{"compound": "free-standing (101) slab of polar orthorhombic (Pca21) HfO2 with 8 cation layers", "system": "polar axis along c, 1×2 cell, F⁻ adsorption on the positive face and F-for-O substitution on the negative face, 3 of each per 73 Å² cell", "method": "r2SCAN+rVV10", "remark": "not checked against measurements", "mean bond length of O bound to 3 cations (at the polarization's positive face) [Å]": 2.13, "mean Bader charge of O bound to 3 cations (at the polarization's positive face) [e]": -1.30}